DFT results

When the (10-10) α-Ti surface in P63/mmc, No. 194 (5.1-Å-thick slab) is calculated with PBEsol (remark: doubtful: it includes the strain energy of another functional's geometry), the surface energy is 2.18 J/m². When Ti (P63/mmc) is measured, the mean surface energy is 1.7 J/m².